Computed values

- Ca₂MgPAs (space group No. 36): PBEsol hole eff. mass (directional harmonic avg.) 1.567 m₀, Hill-averaged shear modulus GH 31.90 GPa, polycrystalline Young's modulus (Hill) 78.92 GPa, Poisson's ratio (Hill) 0.237, polycrystalline longitudinal elastic wave velocity vl 5.632 km/s, transverse elastic wave velocity in the polycrystal 3.307 km/s
- Ga₃Al₂P₂Sb₃ (space group No. 160): HSE06 (remark: doubtful) calculated minimum direct energy gap 0.247 eV
- AgHgSBr (space group No. 51), P_{S} center, 1 in 8: PBEsol (remark: doubtful) substitution energy E_sub 1.2 eV
- ZrMoCN (space group No. 143), Nb_{Zr} center (3-fold site), 1 in 9: HSE06 electronic DOS in a window of about ±0.4 eV centered on the Fermi energy 0.311 states/eV per atom
- HfTiCu₃ (space group No. 129), Sc_{Hf} center, 1 in 8: PET-OMAD-S (machine-learned potential) substitution energy E_sub -0.4 eV
- Ca6SnO8 (space group Fm-3m), S substituting for O (6-fold site), 1 in 16: r2SCAN lattice constant a 9.702 Å, avg. dopant–NN distance (6 neighbors) 2.566 Å, volumetric strain based on volume per atom 4.877 %
- Y₄C₅ (space group No. 55), La_{Y} center (5-fold site), 1 in 16: HISS (remark: doubtful: the cell isn't fully relaxed) electronic DOS in a window of about ±0.4 eV centered on the Fermi energy 0.236 states/eV per atom
- KFeCr2O8 (space group C2/m), neutral Fe-on-Cr antisite, 36-atom cell: HSE06 (remark: not the ground state) calculated widest DOS gap near the Fermi level EF 2.633 eV, calculated HOMO-LUMO gap 2.633 eV, net spin magnetic moment per cell 17 μB, highest spin moment of any atom 4.140 μB
- WCo4NiSi9 (space group R3m), neutral Si vacancy (site 5 of 9), 45-atom cell: r2SCAN largest atomic shift in the host crystal 0.118 Å
- Cs₄CdZnPb₂ (space group No. 12), Va_{Cd}× center, 32-atom cell, from the pure elements: r2SCAN defect formation energy 1.1 eV
- Co₅B₂Si (space group No. 69), Ir_{Co} center (3-fold site), 1 in 20: HSE06 (remark: doubtful: the cell isn't fully relaxed) substitution energy E_sub -0.7 eV
- Cu₂MnSiS₄ (space group No. 121), Cu_{Si}× center, 32-atom cell: r2SCAN+rVV10 net spin magnetic moment per cell 17 μB, highest spin moment of any atom 4.268 μB
- Y3O (space group P6322): MS-B86bl electronic DOS in a window of about ±0.4 eV centered on the Fermi energy 1.131 states/eV per atom
- HgMnF₆ (space group No. 12): r2SCAN+D3(BJ) highest spin moment of any atom 2.787 μB
- Ti₂FeIr (space group No. 225), (110) surface, 6.4 Å film: PBEsol work function φ 4.6 eV
- AlB2-type MnB2 (space group P6/mmm), Be substituting for Mn, 1 in 8: HSE06 electronic DOS in a window of about ±0.4 eV centered on the Fermi energy 0.096 states/eV per atom, electron spin polarization in an energy window around EF -9.93 %, net spin magnetic moment per cell 4.781 μB, highest spin moment of any atom 3.738 μB
- Hf2Zr2S5Se3 (space group P3m1), P substituting for S (site 5 of 5), 1 in 15: r2SCAN+D3(BJ) substitution energy E_sub 3.0 eV
- Mg₅Ni₃O₈ (space group No. 166), Va_{Mg}× center (site 2 of 3), 32-atom cell, from the pure elements: HSE06 (remark: doubtful: it includes the strain energy of another functional's geometry) defect formation energy 9.4 eV
- Ru₂CuAl₃ (space group No. 123), (101) surface, 11.4 Å film: PBEsol+DMFT maximum long-time d-shell magnetic moment in the paramagnetic phase 0.197 μB, largest unscreened (instantaneous) d-shell local moment 1.452 μB, m*/m_band 1.158
- NaCa₂AgBr₆ (space group No. 146), Lu_{Ca} center (site 1 of 2), 1 in 6: PBEsol (remark: doubtful: the moment doesn't fit the electron count, so bands are partly filled on this k-mesh) calculated widest DOS gap near the Fermi level EF 2.834 eV, calculated HOMO-LUMO gap 0.000 eV
- NiCuSb2 (space group P-3m1), (10-10) surface, 3.5 Å film: r2SCAN mean nearest-neighbour distance 2.534 Å, slab thickness d between the centres of the outermost atoms 1.939 Å, minimum distance between any two atoms 2.527 Å
- Sc₄BBr₃Cl₂ (space group No. 2), S_{Br} center (site 1 of 2), 1 in 9: HSE06 electronic DOS in a window of about ±0.4 eV centered on the Fermi energy 0.285 states/eV per atom
- TiPt₆Sn (space group No. 123), Al_{Sn} center, 1 in 4: PBEsol electronic DOS in a window of about ±0.4 eV centered on the Fermi energy 0.424 states/eV per atom
- Ta4CdRh11 (space group Amm2), close pair: r2SCAN d_min(Cd–Cd) 2.785 Å
- Y₃Se₂ (space group No. 167): PBEsol heat of formation -1.4 eV per atom
- V₇Rh (space group No. 229), Fe_{Rh} center, 1 in 4: HSEsol electronic DOS in a window of about ±0.4 eV centered on the Fermi energy 0.866 states/eV per atom
- Y₂IrPdC (space group No. 123): r2SCAN+SOC electronic DOS in a window of about ±0.4 eV centered on the Fermi energy 0.386 states/eV per atom
- CoPdSi₄ (space group No. 166): r2SCAN lattice constant a 3.857 Å, c 19.61 Å, calculated density 5.474 g/cm3, mean nearest-neighbour distance 2.316 Å, minimum distance between any two atoms 2.255 Å
- HfZr₂Pt₄Sb₄ (space group No. 121), Hfᵢ× center, 33-atom cell, from the pure elements: PBEsol defect formation energy 0.7 eV
- Nb₂CN (space group No. 36), (110) surface, 12.4 Å film: SevenNet-0 (machine-learned potential) E_surf 1.8 J/m^2
- Y₄AlS₃ (space group No. 65), Va_{Al}× center, 32-atom cell, from the pure elements: r2SCAN+SOC (remark: doubtful: it includes the strain energy of another functional's geometry) defect formation energy 0.7 eV
- Pb₂Bi₂S₅ (space group No. 164), isolated sheet, 1 layer: r2SCAN+rVV10 cleavage energy 0.3 J/m^2